Computed values

With r²SCAN, we obtain for monoclinic CoRu3Si4 (Pm) (remark: doubtful: it includes the strain energy of another functional's geometry) a formation enthalpy of -0.5 eV/atom.
With GGA-PBE, we obtain for rhombohedral Si5C4Ge (R3m) a formation enthalpy of 0.0 eV/atom.
Calculations on tetragonal La2NiZnSb4 (P-4m2) with MACE-MPA-0 (machine-learned potential) yield a formation enthalpy of -0.7 eV/atom.
Calculations on In2ScAlN4 (Pm) with PET-OMat-S (machine-learned potential) yield a formation enthalpy of -0.7 eV/atom.